Relaxed structures from a DFT study of N on O's site near the interface of amorphous HfO2 on amorphous InGaZn4O7

They can include metastable forms and reference structures, such as a clean host or a free molecule. Learned potentials proposed many of the starting structures, and made any amorphous part.

A periodic cell (Ga22Hf80In22NO313Zn88, net moment 1 μB), relaxed in HSE06:
526
Lattice="11 11 0 -11 11 0 0 0 26.5684" pbc="T T T"
O -6.569 8.624 0.071
O 4.409 8.622 0.073
O 2.962 6.481 0.613
O -0.043 7.129 0.555
O 2.977 17.478 0.617
O -0.038 18.101 0.575
In 1.501 2.575 0.832
In 1.483 13.53 0.84
O -4.197 8.978 0.89
O 6.779 8.979 0.896
O -1.277 9.508 0.901
O -1.292 20.506 0.913
Zn 0.154 10.811 1.042
Zn 0.112 21.841 1.019
Zn -3.648 7.106 1.098
Zn -3.67 18.112 1.111
O -9.1 10.027 1.21
O -4.828 5.553 1.309
Zn -8.127 8.399 1.324
Zn 2.86 8.392 1.341
O -4.836 16.551 1.313
O 1.873 9.99 1.436
Zn -5.093 12.816 1.418
Zn 5.888 12.809 1.42
O 1.308 4.519 1.451
O -5.797 10.99 1.509
O 5.164 10.99 1.494
O 1.323 15.491 1.462
In -3.007 10.526 1.569
In 7.975 10.524 1.569
Zn 4.403 6.017 1.932
Zn 4.412 17.016 1.936
O -0.137 1.608 2.026
O -0.131 12.606 2.015
Zn -7.668 11.096 2.071
Zn 3.322 11.081 2.149
Zn -0.828 7.928 2.192
Zn -0.834 18.921 2.199
O -3.182 12.449 2.284
O 7.803 12.448 2.287
Zn -5.442 9.179 2.457
Zn 5.54 9.188 2.466
O -8.373 12.883 2.453
O 2.623 12.881 2.475
O -5.614 14.242 2.597
O 5.375 14.252 2.583
O -2.118 4.127 2.696
Zn -4.096 4.375 2.704
O -2.115 15.13 2.696
Zn -4.096 15.379 2.706
Ga -1.706 2.367 2.768
O -2.571 7.246 2.786
O 4.239 7.84 2.795
O -6.769 7.852 2.784
Ga -1.697 13.372 2.762
O -2.578 18.247 2.791
Zn 1.472 5.197 3.211
Zn 1.471 16.192 3.216
O 3.452 5.468 3.617
O -3.95 9.963 3.567
O 7.049 9.965 3.568
O 3.453 16.476 3.618
Zn 0.981 1.861 3.707
O 0.107 6.509 3.675
Zn 0.984 12.862 3.719
In -7.275 14.227 3.738
In 3.725 14.233 3.74
O 0.106 17.506 3.679
O -0.727 9.169 3.934
O -0.72 20.17 3.93
O -7.048 10.585 3.951
O 3.983 10.572 3.997
In -1.974 5.706 4.13
In -1.976 16.705 4.135
O 1.72 3.547 4.423
Zn -2.793 8.667 4.415
Zn 8.204 8.666 4.416
Zn -5.249 11.225 4.374
Zn 5.774 11.231 4.396
O 1.725 14.551 4.435
O -1.054 1.879 4.504
Ga 3.692 7.142 4.49
O -1.04 12.88 4.496
Ga 3.689 18.152 4.482
O -3.934 4.886 4.625
O 2.204 8.346 4.618
O -3.933 15.882 4.629
O 2.199 19.355 4.603
Zn -0.863 10.943 4.724
Zn 10.132 10.944 4.726
Ga 0.411 7.944 4.793
Ga 0.409 18.942 4.797
O -6.013 13.081 5.042
O 4.997 13.087 5.042
O -9.724 11.324 5.092
O 1.282 11.317 5.099
Ga 2.741 10.046 5.18
Ga -8.261 10.057 5.163
Zn -4.662 14.372 5.503
Zn 6.344 14.378 5.507
O -2.746 7.196 5.674
O -5.95 7.429 5.661
O 5.051 7.422 5.671
O -2.744 18.195 5.674
Zn 1.002 4.663 5.929
O -0.995 4.952 5.863
Zn 0.999 15.662 5.936
O -0.997 15.949 5.867
Zn -1.459 3.055 6.099
Zn -4.501 6.158 6.081
O -2.1 10.442 6.121
O 8.897 10.436 6.122
Zn -1.459 14.05 6.098
Zn -4.499 17.152 6.087
O 2.267 6.03 6.415
O -4.991 10.867 6.362
O 6.012 10.867 6.378
O 2.262 17.032 6.419
O 0.044 7.933 6.583
O 0.042 18.931 6.584
Ga 1.177 1.347 6.658
Ga 1.182 12.342 6.663
O -3.252 13.429 6.741
O 7.75 13.432 6.747
Zn -5.652 9.004 6.765
Zn 5.348 9.001 6.771
Zn -6.345 12.301 6.776
Zn 4.659 12.306 6.776
O 0.429 2.977 6.934
O -7.655 9.599 6.865
O 3.338 9.578 6.883
Ga -3.329 11.52 6.944
O 0.427 13.97 6.936
O -5.653 15.532 6.905
O 5.35 15.539 6.905
Ga 7.676 11.521 6.952
In -1.559 6.563 7.325
In -1.561 17.563 7.327
Zn -0.84 9.566 7.366
O -8.163 12.171 7.429
O 2.844 12.164 7.431
Zn -0.839 20.567 7.37
Zn 3.678 5.277 7.511
Zn 3.677 16.277 7.507
Zn 1.899 7.555 7.643
O 0.138 0.268 7.727
O 0.145 11.26 7.732
Zn 1.883 18.544 7.654
O -3.373 5.53 8.007
O -3.377 16.531 8.004
O -4.671 8.345 8.363
O 6.333 8.346 8.367
In -4.431 14.668 8.434
In 6.573 14.669 8.435
Ga 2.663 10.449 8.475
Ga -8.336 10.452 8.464
O -5.758 13.026 8.503
O 5.246 13.028 8.505
Zn 0.644 3.895 8.727
O -0.322 5.585 8.736
Zn 0.641 14.89 8.727
O -0.319 16.584 8.732
O -1.62 8.392 8.756
O -3.309 11.26 8.751
O 7.698 11.262 8.758
O -1.614 19.392 8.76
O 1.478 20.061 8.841
O 2.604 4.135 8.945
O 3.502 6.882 8.894
O 1.48 9.055 8.853
O 2.603 15.132 8.939
O 3.495 17.883 8.897
Zn -7.683 13.344 9.22
Zn 3.32 13.342 9.219
Ga 0.256 0.919 9.454
Zn -6.375 8.353 9.48
Zn 4.627 8.353 9.486
Ga 0.256 11.915 9.457
In -4.264 6.462 9.625
O -6.807 10.25 9.601
O 4.195 10.251 9.609
Zn -5.261 11.539 9.62
Zn 5.741 11.54 9.623
In -4.266 17.465 9.624
O -0.298 2.588 9.821
In -3.306 9.344 9.806
In 7.699 9.345 9.81
O -8.95 11.749 9.843
O 2.051 11.751 9.846
O -0.303 13.584 9.819
O 5.362 15.893 10.046
O -5.637 15.894 10.051
In -0.071 8.938 10.288
In -0.061 19.946 10.294
O -0.88 10.869 10.391
O 10.124 10.874 10.395
Zn -2.742 12.352 10.434
Zn 8.261 12.354 10.44
O -3.631 14.12 10.404
O 7.373 14.122 10.408
In 3.319 5.5 10.48
Ga -0.729 5.924 10.469
In 3.317 16.495 10.475
Ga -0.726 16.929 10.465
O -2.573 6.118 10.889
O -4.938 7.99 10.867
O 6.069 7.995 10.87
O -2.571 17.121 10.882
O -6.922 13.082 11.05
O 4.082 13.083 11.047
O 0.507 7.132 11.078
O -4.096 10.984 11.094
O 6.909 10.986 11.098
O 0.518 18.131 11.067
Zn -5.426 14.341 11.376
Zn 5.578 14.341 11.373
O -2.075 8.868 11.49
In -7.668 10.976 11.537
In 3.334 10.979 11.542
O -2.065 19.87 11.492
Zn -2.575 4.267 11.641
Zn -2.574 15.268 11.629
O -0.575 4.556 11.715
O -0.576 15.558 11.708
Zn -0.232 2.627 11.779
Zn -0.233 13.629 11.778
O -9.401 9.802 11.935
O 1.599 9.812 11.943
O 2.306 4.605 12.101
O 3.711 6.927 12.068
O 2.302 15.601 12.091
O 3.715 17.907 12.088
Zn 2.051 7.96 12.165
Zn -1.581 10.617 12.245
Zn 9.422 10.619 12.249
Zn 2.056 18.952 12.166
O -1.919 12.599 12.293
O 9.084 12.6 12.301
Zn -8.248 13.669 12.409
Zn 2.755 13.67 12.407
Zn -2.697 18.391 12.549
Zn -2.696 7.389 12.554
Ga -5.832 7.95 12.584
Ga 5.165 7.956 12.584
O -6.286 9.737 12.586
O 4.72 9.746 12.594
Zn -4.631 10.787 12.946
O 1.023 1.831 12.98
Zn 6.38 10.79 12.95
O 1.025 12.837 12.976
Zn 0.554 5.455 13.08
Zn 0.553 16.451 13.075
O -5.857 15.014 13.177
O 5.15 15.015 13.172
O -4.454 7.034 13.431
O 6.546 7.035 13.424
O -7.275 11.938 13.462
O 3.728 11.947 13.46
O -2.817 4.103 13.565
O -2.822 15.101 13.553
Zn 3.486 16.113 13.629
Zn 3.477 5.097 13.654
Zn -9.95 10.863 13.698
Zn 1.045 10.866 13.697
O 1.396 7.126 13.779
O -4.463 12.621 13.784
O 6.548 12.623 13.789
O 1.392 18.122 13.776
O -1.444 6.662 13.887
O -0.799 9.974 13.882
Ga -2.735 13.273 13.859
Ga 8.277 13.275 13.873
O -1.445 17.66 13.879
O -0.792 20.975 13.887
Zn -4.507 5.09 13.983
Zn -4.51 16.092 13.971
Zn -0.252 8.126 14.338
O -3.835 9.6 14.294
O 7.181 9.597 14.29
Zn -0.254 19.121 14.341
O 2.951 3.194 14.409
O 2.96 14.204 14.407
O -0.07 4.27 14.641
Zn -6.925 10.266 14.615
Zn 4.077 10.27 14.612
O -0.072 15.263 14.633
O -6.479 8.213 14.73
O 4.52 8.207 14.723
Hf -6.195 13.236 14.689
Hf 4.812 13.243 14.681
O -8.816 9.729 14.895
O 2.187 9.734 14.9
Hf 1.129 2.689 14.99
Hf 1.14 13.694 14.985
O -1.707 12.524 15.182
O 9.316 12.536 15.193
Hf -1.723 16.258 15.342
Hf -1.719 5.263 15.354
Hf 2.581 7.72 15.421
Hf -2.259 10.332 15.384
Hf 8.754 10.325 15.391
O 3.105 16.762 15.443
Hf 2.578 18.718 15.417
O 3.094 5.76 15.461
Hf -4.49 7.853 15.537
Hf 6.52 7.851 15.527
O -3.73 5.901 15.618
O -10.018 11.86 15.616
O 0.971 11.864 15.602
O -3.732 16.896 15.607
O -6.228 11.692 16.027
O 4.774 11.698 16.019
O -5.91 14.77 16.047
O 5.107 14.777 16.04
O -2.526 8.35 16.116
O -2.519 19.346 16.115
O -2.802 3.768 16.239
O 0.65 7.95 16.159
O -2.81 14.763 16.227
O 0.652 18.939 16.158
O 7.543 11.468 16.549
O -0.747 9.999 16.623
O -3.463 11.46 16.564
O -0.738 20.988 16.633
O 1.825 3.308 16.81
O 1.832 14.314 16.808
Hf -9.683 10.273 16.874
Hf 1.31 10.277 16.866
O -5.615 6.574 17.015
O 5.395 6.576 17.012
O -5.125 9.104 17.028
O 5.882 9.11 17.006
Hf 3.378 4.629 17.142
O -1.175 6.03 17.133
Hf 3.385 15.632 17.121
O -1.18 17.024 17.117
O -8.095 8.767 17.184
O 2.908 8.764 17.19
Hf -2.269 13.074 17.22
Hf 8.733 13.074 17.233
Hf -4.402 4.721 17.376
Hf -4.404 15.715 17.369
Hf -0.898 8.04 17.465
Hf -0.885 19.026 17.476
Hf -5.158 11.072 17.682
Hf 5.851 11.077 17.665
O -0.751 14.508 18.046
O -0.753 3.507 18.068
O -9.052 11.682 18.108
O 1.939 11.697 18.081
Hf -6.529 7.929 18.187
Hf 4.489 7.931 18.18
O -0.844 1.027 18.293
O 2.993 6.229 18.34
O -0.856 12.032 18.298
O -3.761 13.851 18.324
O 7.244 13.872 18.332
O 2.976 17.224 18.317
Hf 0.907 2.293 18.512
Hf 0.903 13.3 18.51
O -6.111 15.267 18.501
O 4.883 15.267 18.496
O 0.339 9.387 18.642
O 0.359 20.377 18.648
O -3.316 5.824 18.745
O -3.314 16.805 18.728
O -2.24 8.664 18.918
O -2.234 19.668 18.919
O -6.307 9.887 18.974
O 4.734 9.884 18.962
O -3.517 11.27 19.024
O 7.494 11.3 19.006
O 2.326 3.8 19.195
Hf -1.444 5.098 19.19
O -5.913 12.481 19.217
O 5.086 12.489 19.203
O 2.315 14.797 19.205
Hf -1.441 16.098 19.173
O 0.315 6.853 19.339
O 0.279 17.829 19.301
Hf -1.643 10.602 19.572
Hf 9.353 10.611 19.583
O -5.366 7.428 19.827
O 5.639 7.43 19.833
Hf 1.852 5.668 20.09
Hf -6.811 14.221 20.084
Hf 4.181 14.223 20.08
Hf 1.843 16.673 20.07
Hf -3.335 7.674 20.278
Hf 7.666 7.691 20.287
Hf -3.795 12.978 20.313
Hf 7.204 12.993 20.314
O -2.359 3.647 20.382
Hf 1.071 8.758 20.372
O -2.344 14.62 20.363
Hf 1.06 19.77 20.387
O 0.627 2.002 20.512
O 0.626 12.987 20.513
O 2.404 10.293 20.593
Hf -6.653 10.966 20.579
Hf 4.359 10.969 20.555
O 2.744 18.563 20.617
O -0.058 4.671 20.731
O 2.748 7.548 20.661
O -8.607 10.284 20.729
O -0.06 15.669 20.724
O -2.02 12.114 20.846
O 8.982 12.141 20.834
O -2.007 6.401 20.922
O -2.025 17.388 20.914
O -0.122 10.326 21.049
O -5.1 14.411 21.097
O 5.888 14.413 21.103
O -0.133 21.34 21.056
O 3.544 4.939 21.22
O -7.67 12.669 21.179
O 3.329 12.66 21.174
O 3.557 15.978 21.184
O -2.645 9.508 21.286
O 8.33 9.525 21.272
O -4.847 11.514 21.432
O 6.159 11.527 21.425
Hf -0.988 2.75 21.569
Hf -0.991 13.729 21.564
Hf -6.302 7.376 21.663
Hf 4.702 7.386 21.675
Hf 1.581 11.713 21.841
O -6.262 9.43 21.892
O 4.744 9.442 21.876
Hf -9.431 11.773 21.886
O -0.034 18.94 22.037
O -4.274 7.962 22.144
O -0.026 7.964 22.064
O 6.73 7.973 22.154
O 1.404 5.903 22.328
O 1.404 16.917 22.311
Hf -0.782 16.884 22.433
Hf -0.781 5.9 22.462
O -5.268 5.88 22.637
O 5.751 5.887 22.635
Hf -4.369 10.02 22.686
Hf 6.635 10.031 22.679
O -3.146 13.535 22.654
O 7.85 13.538 22.663
O -0.183 1.192 22.939
O 1.705 3.137 22.907
Hf -1.085 9.859 22.858
O -0.159 12.147 22.942
O 1.729 14.223 22.943
Hf -1.063 20.863 22.888
O 1.583 9.721 23.03
Hf -4.465 15.068 22.956
Hf 6.534 15.068 22.962
Hf 2.897 4.589 23.142
Hf 2.94 15.651 23.123
O -0.698 3.955 23.202
O -9.634 9.705 23.157
O -0.694 14.939 23.187
O 3.572 18.316 23.35
O -2.725 5.49 23.421
O 3.593 7.355 23.368
O -2.712 16.489 23.425
Hf 1.557 7.69 23.457
O -2.698 10.881 23.546
Hf 1.538 18.671 23.479
O 8.303 10.883 23.551
O -6.382 14.477 23.608
O 4.617 14.478 23.62
O -2.139 8.261 23.778
O -8.603 11.904 23.82
O 2.364 11.98 23.785
O -2.118 19.247 23.785
Hf -3.871 7.079 24.087
Hf -3.869 18.08 24.086
O -5.252 11.607 24.233
O 5.738 11.614 24.234
Hf 0.504 2.465 24.508
O -0.03 6.729 24.488
O -4.902 8.903 24.475
O 6.111 8.911 24.479
Hf 0.538 13.467 24.485
O -0.023 17.732 24.5
Hf -3.233 12.506 24.625
Hf 7.754 12.502 24.632
O 2.454 5.702 24.807
O -0.24 9.703 24.775
Hf 4.061 12.881 24.847
O 2.461 16.69 24.824
Zn -1.872 4.15 24.888
Hf -6.925 12.885 24.857
O -3.82 14.574 24.945
Zn -1.858 15.14 24.874
N -0.228 20.815 24.886
Hf 1.835 10.428 25.013
O 7.177 14.576 24.954
O -1.47 2.114 25.123
O -1.453 13.112 25.097
O -5.377 6.116 25.238
O 5.613 6.122 25.238
Hf -9.143 10.433 25.153
O 2.128 8.403 25.287
O 2.176 19.393 25.284
Hf -7.065 7.157 25.436
Hf 3.926 7.158 25.435
O 2.409 2.966 25.523
Hf -1.141 8.108 25.65
O 2.398 13.921 25.577
O -0.014 4.127 25.732
O 3.674 11.025 25.742
O -0.003 15.118 25.728
Hf -1.148 19.064 25.67
O -7.274 11.085 25.825
O -2.796 7.001 25.903
O -2.822 17.991 25.916
Hf -5.398 10.201 26.035
Hf 5.578 10.194 26.029
O 0.825 11.903 26.048
O 0.841 0.994 26.093
Zn -5.077 15.413 26.246
O -3.683 11.395 26.298
O 7.297 11.39 26.301
Zn 5.915 15.402 26.253
Hf 1.092 5.673 26.366
O -5.892 13.632 26.379
O 5.101 13.613 26.371
Hf 1.108 16.646 26.39
